amorphous In-Ga-O with In:Ga = 1:5, Ga atom (neighbours O at 1.88, 1.90, 1.97, 1.98 and 2.04 Å; nearest metal Ga at 2.89 Å; 2.86 Å from the defect) at interstitial H (charge 0; as H on metal; nearest metals Ga at 2.2 Å, Ga at 2.9 Å, In at 3.1 Å, Ga at 3.3 Å and Ga at 3.3 Å) by HSE06 on r²SCAN geometries (remark: a learned potential made the glass; the structure isn't a minimum in HSE06; this form is never the stable one in HSE06) => spin-up minus spin-down s-electron count in the atomic PAW sphere -0.001 electrons, p-electron spin moment of the atom within its PAW sphere -0.001 electrons, d contribution to the atomic spin moment inside the PAW sphere 0.000 electrons
amorphous In-Ga-O with In:Ga = 3:1, O atom (neighbours In at 2.09 Å (which has 4 O), In at 2.10 Å (5 O), In at 2.27 Å (6 O), In at 2.52 Å (6 O); 2.82 Å from the defect) at an O vacancy (charge +1; the missing O was bonded to 4 In; nearest metals In at 2.0 Å, In at 2.3 Å, In at 2.6 Å, In at 3.4 Å and In at 3.9 Å) by LAK on r²SCAN geometries (remark: a learned potential made the glass; it may ionize in a larger cell; this form is never the stable one in HSE06) => spin-up minus spin-down s-electron count in the atomic PAW sphere 0.006 electrons, p-electron spin moment of the atom within its PAW sphere 0.048 electrons
amorphous indium gallium zinc oxide with an atomic ratio of In:Ga:Zn = 1:3:2, Ga atom (neighbours O at 1.82, 1.89, 1.89 and 1.91 Å; nearest metal Zn at 2.76 Å; 2.76 Å from the defect) at interstitial H (charge 0; as H on metal; nearest metals Zn at 1.7 Å, Ga at 2.8 Å, Ga at 2.8 Å, Zn at 3.0 Å and Zn at 3.1 Å) by LAK on r²SCAN geometries (remark: a learned potential made the glass; the structure isn't a minimum in HSE06; this form is never the stable one in HSE06) => spin-up minus spin-down s-electron count in the atomic PAW sphere -0.001 electrons, p-electron spin moment of the atom within its PAW sphere -0.002 electrons, d contribution to the atomic spin moment inside the PAW sphere -0.001 electrons
amorphous In-Ga-Zn oxide (In:Ga:Zn = 3:1:2), O atom (neighbours In at 2.05 Å (which has 4 O), In at 2.13 Å (6 O), In at 2.16 Å (5 O); 2.76 Å from the defect) at an O vacancy (charge +1; the missing O was bonded to 2 In and 1 Ga; nearest metals In at 1.9 Å, In at 2.1 Å, Ga at 2.3 Å, In at 3.3 Å and In at 3.7 Å) by LAK on r²SCAN geometries (remark: a learned potential made the glass; it may ionize in a larger cell; this form is never the stable one in HSE06) => spin-up minus spin-down s-electron count in the atomic PAW sphere 0.005 electrons, p-electron spin moment of the atom within its PAW sphere 0.056 electrons